Calculated properties

Crystal & Functional & Remark & Result \\
\hline
I4/m Hf5Te4(100) on Pca21 ZrO2(110), fit 2 & r²SCAN+rVV10 & this method failed a lab check: work of separation & W$_{sep}$ 1.08 J/m2 \\
Cmcm ZrTe5(010) on Fm-3m Cu(100) & r²SCAN+rVV10 & - & W$_{sep}$ 0.996 J/m2; shortest film–substrate distance 2.43 Å; contact potential -0.117 eV \\
hexagonal SrAs(10$\bar{1}$0)/monoclinic As$_{2}$Se$_{3}$(010) interface & r²SCAN+rVV10 with HSE06 band edges & - & valence band offset ΔE$_{v}$ (positive if lower in the substrate) 0.635 eV; conduction band offset ΔE$_{c}$ (positive if lower in the substrate) -0.758 eV \\
monolayer Bi2Te3 on PdTe2 & r²SCAN+rVV10 & - & work of adhesion W$_{adh}$ for rigid separation 0.281 J/m2; interfacial spacing 3.37 Å; work function Φ of the contact 4.79 eV; vacuum-level shift ΔE$_{vac}$ upon sheet adsorption -0.144 eV \\